We ran transition-state theory on HSE06-D3(BJ)//r²SCAN+rVV10 on the reaction O-H* + Ru(C6H6)(chd) → O-Ru(C6H6)(chd·H)* (Ru(C6H6)(chd) = (benzene)(1,3-cyclohexadiene)ruthenium) on Cu₂O(100) with bridging OH at an areal density of 5.6/nm², standing in for copper's native oxide (1.43 nm² supercell, gas pressure 10 Pa) (remark: r2SCAN+rVV10 missed its lab check on sticking probabilities; a lower path may exist; the product can fall back, so it assumes a further step that takes 1 s; with estimated vibrations) and found that its log10 of the net rate per site in s⁻¹, ignoring competing reactions (150 °C) is -13.5, its log10 of the net rate per site in s⁻¹, ignoring competing reactions (250 °C) is -13.5, its log10 of the net rate per site in s⁻¹, ignoring competing reactions (350 °C) is -13.5 and its log10 of the net rate per site in s⁻¹, ignoring competing reactions (450 °C) is -13.4. We ran transition-state theory on optB88-vdW//r²SCAN+rVV10 on the reaction O-[C5H13O2Si]* + Ru(EtCp)2 → O-Ru(EtCp)* + [C5H13O2Si]EtCp (Ru(EtCp)2 = bis(ethylcyclopentadienyl)ruthenium) at a full inhibitor layer of trimethoxy(propyl)silane (bound by Si(nPr)(OMe)3 + H* → SiC5H13O2* + CH4O; 1.8 per nm²) on TiN(111) with θ(O) = 1 at the next N sites and θ(H) = 1/3 on top of the O (1.62 nm² supercell, gas pressure 10 Pa) (remark: not checked against measurements; a surface atom is drawn up, over an unknown barrier; from a constrained structure, not a true saddle; other bonds change too; the final products' energy is unknown; with estimated vibrations) and found that its log10 of the net rate per site in s⁻¹, ignoring competing reactions (150 °C) is -61.1, its log10 of the net rate per site in s⁻¹, ignoring competing reactions (250 °C) is -49.6 and its log10 of the net rate per site in s⁻¹, ignoring competing reactions (350 °C) is -41.7.